Crystal	System	Functional	Remark	Result
the reaction Ru(dmbd)* → Ru(CH3C(CH)C(CH2)CH3)* + H* on Ru/Si-terminated CsCl-type RuSi(110)	dmbd: 2,3-dimethylbutadiene	RPBE//rev-vdW-DF2	this method puts whole depositions too far uphill	reaction energy (each species adsorbed separately) 0.80 eV
the reaction CHC* → C2* + H* on Al-terminated Al3Ti(110)	-	RPBE//rev-vdW-DF2	not checked against measurements	reaction energy (each species adsorbed separately) 0.53 eV
CH₃N(CH)CH* → CH₃NCH* + CH* on Mo(110)	-	r2SCAN+rVV10//rev-vdW-DF2	not checked against measurements	reaction energy (each species adsorbed separately) -1.81 eV
RuH(PF₂)₂(PF₃)* → RuH(PF₂)₂* + PF₃* on Ru(0001)	-	RPBE//rev-vdW-DF2	this method puts whole depositions too far uphill	reaction energy (each species adsorbed separately) 0.20 eV
clean (110) surface of tungsten	reaction SiH3(NiPr2) → SiH2(NiPr2)* + H* (SiH3(NiPr2) = (diisopropylamino)silane), 1.13 nm² of surface per supercell	rev-vdW-DF2//r2SCAN+rVV10	not checked against measurements; other bonds change too	reaction energy (from the separated reactants to the adsorbed products) -3.50 eV
non-crystalline HfO₂ with 6.7 surface OH groups per square nanometer	reaction C4H12NSi* + H2 → C4H13NSi + H* at a full inhibitor layer of bis(dimethylamino)dimethylsilane (bound by SiMe2(NMe2)2 + H* → SiC4H12N* + C2H7N; 1.7 per nm²), 1.19 nm² of surface per supercell	optB88-vdW//r2SCAN+rVV10	r2SCAN+rVV10 missed its lab check on layers' densities and losses; one patch of a glass that a learned potential made	reaction energy (from the separated reactants to the separated products) 2.14 eV
the reaction Al(CH3CH(CH2)CH3)3* + ScCl3* → Al(CH3CH(CH2)CH3)3Cl* + ScCl2* on Al/Sc-terminated Al3Sc(111)	-	r2SCAN+rVV10//rev-vdW-DF2	this method puts whole depositions too far uphill	reaction energy (each species adsorbed separately) 1.12 eV
bare ZrN(100)	etch step HF(g) → F (on 1 Zr) + H (on 1 N) (HF splitting its H-F bond, starting over Zr and N), 1.36 nm² cell	r2SCAN+rVV10	not checked against measurements; its electronic state is in doubt	reaction energy (from the separated reactants to the product) -1.76 eV
AlClF(a) → AlF(a) + Cl(a) on NiAl(110)-Al/Ni	-	r2SCAN+rVV10//rev-vdW-DF2	this method puts whole depositions too far uphill	reaction energy (each species adsorbed separately) 0.54 eV
decomposition of surface-bound C₂H₆ to 2 surface-bound CH₃ fragments on nitrogen/titanium-terminated TiN(100)	-	rev-vdW-DF2	not checked against measurements	reaction energy (each species adsorbed separately) 0.81 eV
amorphous WO₃ with 4.1 OH/nm² (model of the native oxide on W)	reaction O-H* + MoO2Cl2 → O-MoO2Cl* + HCl at a full inhibitor layer of (dimethylamino)trimethylsilane (bound by SiMe3(NMe2) + H* → SiC3H9* + C2H7N; 2.7 per nm²), 1.46 nm² of surface per supercell	ωB97M-V//r2SCAN+rVV10	not checked against measurements; one patch of a glass that a learned potential made	reaction energy (from the separated reactants to the separated products) 1.34 eV
amorphous SiOCN network in which 11% of the atoms are hydrogen (simulation cell Si₄₀O₄₀N₁₈C₁₀H₁₄)	reaction Si-N + HF → Si-F + H-N of one molecule with one Si-N bond, search over bonds of this kind, lowest result	PBE0-D3(BJ) on r2SCAN+rVV10 geometries	the same calculation in r2SCAN+rVV10 missed its lab check on reaction energies; the glass is a bond-switching model	reaction energy (from the free gas and the empty glass, negative if favourable) -1.58 eV